r²SCAN predicts that In₉Ir₂Sr (space group P6/mmm, hexagonal) has a width of the energy range where the principal components of Re ε differ in sign of 0.00 eV and an average interband contribution to Im(ε) in the 800–2500 nm range of 28.

r²SCAN predicts that Mn₂VTi₆ (space group C2/m, monoclinic) has a 3d orbital population per Ti atom (occupied states) of 3.0, an occupied Ti 3d band center relative to the Fermi level of -1.43 eV, a 3d orbital population per V atom (occupied states) of 4.0, an occupied V 3d band center relative to the Fermi level of -1.67 eV, a 3d orbital population per Mn atom (occupied states) of 5.8 and an occupied Mn 3d band center relative to the Fermi level of -2.54 eV.

r²SCAN predicts that Pd₅ULi₂ (space group I4/mmm, tetragonal) has a d_NN(Li–Pd) of 2.59 Å, a shortest Pd–Pd bond length of 2.87 Å and a d_NN(U–Pd) of 2.87 Å.

r²SCAN predicts that AlNi₁₅Ti₄ (space group P4/mmm, tetragonal) has a net magnetic moment μ of 0.01 Bohr magnetons per atom.

r²SCAN predicts that YHfNi2P2 (space group P63/mmc) has a ħω_p (intraband, unscreened) of 3.86 eV, a lowest bare plasma energy over all polarisations of 3.20 eV, a lowest plasmon energy ħω_pl of 18.32 eV, a solar absorptance α_s (opaque) of 54 %, a visible light transmittance of a 10 nm film of 44 % and a width of the energy range where the principal components of Re ε differ in sign of 0.00 eV.

r2SCAN+U predicts that K₂NiN₄O₁₂ (space group Cc, monoclinic) has a saturation magnetisation μ_0M_s of 0.088 T.

r²SCAN predicts that MoZr₂ (space group C2/m, monoclinic) has an Im ε_inter at ħω = 3 eV of 21 and an Im ε_inter at ħω = 5 eV of 10.

r2SCAN+U gives CrV₃Sb₂P₆O₂₄ (space group P1, triclinic) a chromium site moment of 2.35 μ_B.

r²SCAN gives SnV₂Ti (space group Ama2, orthorhombic) a 5p orbital population per Sn atom (occupied states) of 3.3 and an occupied Sn 5p band center relative to the Fermi level of -3.38 eV.

r²SCAN predicts that TcFrF₆ (space group R3̄m, rhombohedral) has a calculated min. direct gap of 0.33 eV and a calculated energy gap including spin-orbit interaction of 0.33 eV.

r2SCAN+U gives CrEu₂O₃ (space group Immm, orthorhombic) a plasma frequency ω_p of 0.61 eV, a Fermi-surface rms average of v_F of 0.63 ×10⁵ m/s, a ρλ of 101 ×10⁻¹⁶ Ω m², a minimum plasma energy ħω_p of 0.31 eV, a largest intraband plasma frequency of 0.88 eV and a best-axis ρλ of 58.1 ×10⁻¹⁶ Ω m².

r²SCAN predicts that GaMg₂YGe₂ (space group Pmc2₁, orthorhombic) has a L* of 80, a color coordinate a* of 0.00, a CIELAB yellow-blue coordinate b* of -2 and a CIELAB chroma C* of 2.

r2SCAN+rVV10 gives the 155Gd Mössbauer spectrum of GdAgCs₂Br₆ (space group Fm3̄m, cubic) a gadolinium isomer shift δ_IS (rel. to source in SmPd₃ matrix) of 0.51 mm/s and a Gd quadrupole coupling constant of 0.00 mm/s.

r²SCAN predicts that TiRu4Sn3 (space group I4/mmm) has a Ti-3d N(E_F) per eV per Ti atom of 0.18, a Ru-4d N(E_F) per eV per Ru atom of 0.13, a Sn-5s N(E_F) per eV per Sn atom of 0.039 and a Sn-5p N(E_F) per eV per Sn atom of 0.038.

r²SCAN predicts that SnGa₄ (space group C2/m, monoclinic) has a C_abs/V of a small sphere in water (400–700 nm) of 7.6 μm²/μm³ and a C_abs/V of a small sphere in water (700–1350 nm) of 1.7 μm²/μm³.

r²SCAN gives W₃Ta₅ (space group P4/mmm, tetragonal) a single-crystal elastic constant C11 of 358 GPa, a single-crystal elastic constant C12 of 174 GPa, a single-crystal elastic constant C13 of 185 GPa, a single-crystal elastic constant C33 of 346 GPa, a single-crystal elastic constant C44 of 55.2 GPa and a single-crystal elastic constant C66 of 52.0 GPa.